{"formula": "Hf3Zr", "sg": "Cmmm", "xc": "DFT (r2SCAN)", "average DOS within approximately ±0.2 eV of the Fermi level [states/eV per atom]": 1.387, "⟨v_F⟩ [10⁵ m/s]": 4.299, "Drude ħω_p (rms average over x, y and z) [eV]": 5.877, "ρ_0λ averaged over transport directions [10⁻¹⁶ Ω m²]": 7.026}
{"formula": "TaCr2Mn", "sg": "F-43m", "case": "biaxially strained by +1.2% in the (111) plane", "xc": "PET-OMat-S (machine-learned potential)", "remark": "without LO-TO splitting", "top zone-centre optical mode [cm-1]": 277}